First-principles data

formula  space group  system  functional  remark  result  observed
orthorhombic In₃Ga₅P₅As₃  Pmm2, orthorhombic  neutral vacant In site (next to 2 As and 2 P), 32-site supercell  HSE  -  calculated widest gap near the Fermi level 0.409 eV; calculated gap between filled and empty levels 0.000 eV  -
3R-CuInO₂  -  Be dopant on an In site, sublattice concentration 1/7  HSE  -  calculated widest gap near the Fermi level 1.119 eV; calculated gap between filled and empty levels 0.000 eV; net spin moment of the cell 1 μB; largest spin moment on one atom 0.283 μB  -
trigonal CaMg₂AsBi  P3m1, trigonal  -  GGA-PBEsol  -  calculated widest gap near the Fermi level 0.549 eV; calculated gap between filled and empty levels 0.549 eV  -
monoclinic Ba₂CN₂BrI  Cm, monoclinic  O dopant on a N site (site 1 of 2), sublattice concentration 1/8  HSE  -  calculated widest gap near the Fermi level 4.505 eV; calculated gap between filled and empty levels 0.000 eV  -
tetragonal Al₂BAs₃  I4̄m2, tetragonal  -  PBE0  -  calculated widest gap near the Fermi level 2.193 eV; calculated gap between filled and empty levels 2.193 eV  -
tetragonal SrAl₂Te₄  P4/nbm, tetragonal  Pb dopant on an Al site (site 2 of 2), sublattice concentration 1/8  r²SCAN  -  calculated widest gap near the Fermi level 1.474 eV; calculated gap between filled and empty levels 0.000 eV  -
cubic AlB₃N₄  P4̄3m, cubic  -  mBEEF  -  calculated widest gap near the Fermi level 4.326 eV; calculated gap between filled and empty levels 4.326 eV  -
cubic Sc₂CrH₆  Fm3̄m, cubic  Mn dopant on a Cr site, sublattice concentration 1/4  HSE  doubtful  calculated widest gap near the Fermi level 1.268 eV; net spin moment of the cell 0.250 μB; largest spin moment on one atom 0.029 μB  -
orthorhombic CsLaCdTe₃  Cmcm, orthorhombic  Se dopant on a Te site (4-fold site), sublattice concentration 1/18  HSE  -  calculated widest gap near the Fermi level 2.473 eV; calculated gap between filled and empty levels 2.473 eV  -
CsAgAu2Se2  C2/m  neutral Ag vacancy, 36-atom cell  HSE  doubtful: the moment doesn't fit the electron count, so bands are partly filled on this k-mesh  calculated widest gap near the Fermi level 2.183 eV; calculated gap between filled and empty levels 0.000 eV; net spin moment of the cell 0.750 μB; largest spin moment on one atom 0.156 μB  -
orthorhombic Sc₂InAl₃N₆  Pmm2, orthorhombic  -  HSE12s  -  calculated widest gap near the Fermi level 2.618 eV; calculated gap between filled and empty levels 2.618 eV  -
triclinic Bi₂S₃  P1̄, triclinic  Mg dopant on a Bi site (site 2 of 3), sublattice concentration 1/12  GGA-PBEsol  -  calculated widest gap near the Fermi level 0.724 eV; calculated gap between filled and empty levels 0.000 eV  undoped Bi2S3 (Pnma): band gap = 1.3 eV (298 K)
W2SeTe3  P-6m2  -  rVV10  -  calculated widest gap near the Fermi level 0.288 eV; calculated gap between filled and empty levels 0.288 eV  -
monoclinic SrAgCrSe₃  P2₁/m, monoclinic  neutral vacant Sr site, 24-site supercell  HSE  doubtful: the moment doesn't fit the electron count, so bands are partly filled on this k-mesh  calculated widest gap near the Fermi level 0.874 eV; calculated gap between filled and empty levels 0.000 eV; net spin moment of the cell 11.25 μB; largest spin moment on one atom 3.284 μB  -
tetragonal MgSe  P4₂/mnm, tetragonal  Bi dopant on a Se site, sublattice concentration 1/16  HSE  -  calculated widest gap near the Fermi level 1.280 eV; calculated gap between filled and empty levels 1.280 eV; net spin moment of the cell 1 μB; largest spin moment on one atom 0.338 μB  undoped MgSe (zincblende, F-43m): band gap = 4.0 eV
rhombohedral CdCN₂  R3̄m, rhombohedral  As dopant on a N site, sublattice concentration 1/16  HSE  -  calculated widest gap near the Fermi level 2.777 eV; calculated gap between filled and empty levels 2.777 eV  -
tetragonal Cs₃GeF₇  P4/mbm, tetragonal  Ga dopant on a Ge site, sublattice concentration 1/4  GGA-PBEsol  -  calculated widest gap near the Fermi level 5.680 eV; calculated gap between filled and empty levels 0.000 eV  -
tetragonal CdZn₃Te₄  P4̄m2, tetragonal  neutral H in an interstitial position, 32-site supercell  r2SCAN+D3(BJ)-ATM+SOC  -  calculated widest gap near the Fermi level 0.728 eV; calculated gap between filled and empty levels 0.000 eV  -
orthorhombic KP  P2₁2₁2₁, orthorhombic  -  AM05  -  calculated widest gap near the Fermi level 1.063 eV; calculated gap between filled and empty levels 1.063 eV  -
3R graphite (C)  -  substitutional Cl impurity, sublattice concentration 1/64  HSE  doubtful: the cell's symmetry or starting geometry may have kept it from a lower structure  calculated widest gap near the Fermi level 0.323 eV; calculated gap between filled and empty levels 0.000 eV  undoped C (phase not stated): band gap = 5.48 eV (0 K, indirect)
orthorhombic Mg₃V₂O₈  Cmce, orthorhombic  Ta dopant on a vanadium site, sublattice concentration 1/4  HISS  -  calculated widest gap near the Fermi level 5.904 eV; calculated gap between filled and empty levels 5.904 eV  undoped Mg3V2O8 (Cmce): optical gap = 3.85 eV (fundamental absorption boundary, optical absorption)
rhombohedral MgVI₄  R3̄m, rhombohedral  Sc dopant on a Mg site, sublattice concentration 1/4  DFT-LDA  -  calculated widest gap near the Fermi level 0.620 eV; calculated gap between filled and empty levels 0.000 eV  -
tetragonal Zr₃PbO₈  I4̄2m, tetragonal  neutral vacant O site (3-fold site), 24-site supercell  SCAN+rVV10  -  calculated widest gap near the Fermi level 1.598 eV; calculated gap between filled and empty levels 1.598 eV  -
monoclinic Ge₆SSeTe₄  Pm, monoclinic  -  PBEsol0  -  calculated widest gap near the Fermi level 0.833 eV; calculated gap between filled and empty levels 0.833 eV  -
Ti2Ni2AlBi  I-42d  -  HSE  -  calculated widest gap near the Fermi level 0.684 eV; calculated gap between filled and empty levels 0.684 eV  -
cubic Ca₄Al₆O₁₃  I4̄3m, cubic  As dopant on an Al site, doped with 16.7% arsenic  r²SCAN  -  calculated widest gap near the Fermi level 3.870 eV; calculated gap between filled and empty levels 3.870 eV  -
monoclinic Ga₇AlP₈  Cm, monoclinic  neutral Li in an interstitial position, 32-site supercell  PBEsol+D3(BJ)  -  calculated widest gap near the Fermi level 0.592 eV; calculated gap between filled and empty levels 0.000 eV  -
cubic TiFeTe  F4̄3m, cubic  Cl dopant on a Te site, sublattice concentration 1/16  HISS  -  calculated widest gap near the Fermi level 0.416 eV; net spin moment of the cell 1 μB; largest spin moment on one atom 2.120 μB  -
Fr4TiSe4  I-42m  neutral Se vacancy, 36-atom cell  M06-SX  -  calculated widest gap near the Fermi level 1.695 eV; calculated gap between filled and empty levels 1.040 eV  -
Y6ScAlN8  P2/m  neutral Sc interstitial, 32-atom cell  AM05  -  calculated widest gap near the Fermi level 0.310 eV; calculated gap between filled and empty levels 0.000 eV  -
cubic K2SiH6  Fm-3m  -  HSE  -  calculated widest gap near the Fermi level 3.119 eV; calculated gap between filled and empty levels 3.119 eV  -
HfGeO4  P-421m  -  WC  -  calculated widest gap near the Fermi level 2.499 eV; calculated gap between filled and empty levels 2.499 eV  -